Calculations on orthorhombic InGaTe3 [Cmc2_1] with BEEF-vdW yield a median optical excitation energy of 2.793 eV.